Simulation summary

formula	space group	functional	result
Ba₂Ag₁₂Al₅	R3̄m	r2SCAN	reflectivity (450 nm) 61 %; reflectivity (550 nm) 63 %; reflectivity (633 nm) 67 %; reflectivity (650 nm) 68 %
Pt₅Ge₂	C2/c	r2SCAN	lightness (L*) 80; a* (CIELAB colour) 1; CIELAB b* (+ yellow, − blue) 4; chroma C* 4